DFT results

crystal, space group, system, theory, workfunction [eV]
Ni2B, I4/mcm, "(211) surface, no spin", DFT-PBEsol, 5.29
Ta₃Ga₂(221) slab, "P4/mbm, No. 127", -, DFT-r2SCAN, 4.53
ScCu₃(101) slab, "I4/mmm, No. 139", -, DFT-r2SCAN, 3.27
CuCdSb(100) slab, "F4̄3m, No. 216", -, DFT-r2SCAN, 4.33
Sc3IrSi3, Pnma, (001) surface, DFT-r2SCAN, 3.48
Co₄Ga₁₃(111̄) slab, "C2/m, No. 12", treated as non-magnetic, DFT-r2SCAN, 4.27
Zr₂PdSb₃(001) slab, "P4̄m2, No. 115", -, DFT (LDA), 4.83
Zr₂Ni₆Cu(100) slab, "C2/m, No. 12", treated as non-magnetic, DFT-r2SCAN, 4.05